formula & symmetry & theory & elastic stiffness constant C24 [GPa] & elastic stiffness constant C25 [GPa] & elastic stiffness constant C26 [GPa] & elastic stiffness constant C34 [GPa] & elastic stiffness constant C35 [GPa] & elastic stiffness constant C36 [GPa] \\
\hline
Ga(SO4)F & No. 2 & DFT-r2SCAN & -3.0 & -9.1 & 2.1 & -15.0 & 1.3 & -10.6 \\